Computed values

According to DFT (PBE), PtNi₃GeSi₃ [Pm] (-0.8% equibiaxial strain in (001)) has a unit-cell edge length a of 5.296 Å, a b of 3.428 Å, a c of 5.884 Å, a density of 8.210 g cm⁻³, a mean NN distance of 2.340 Å and a smallest first-neighbour distance of silicon of 2.333 Å.